DFT results

[rev-vdW-DF2] GeSb2S4 (I-4m2): heat of formation = -0.28 eV atom⁻¹